Simulation summary

compound; symmetry; theory; remark; mean first-shell distance at the Ta site [Å]
Ta₄Ge₃C; Pm, #6; GGA-PBE; doubtful: the result may have an error that comes from the set-up or the analysis; 2.658
Ta₃Si₄C₅Ge₂; Cm, #8; GGA-PBEsol; -; 2.337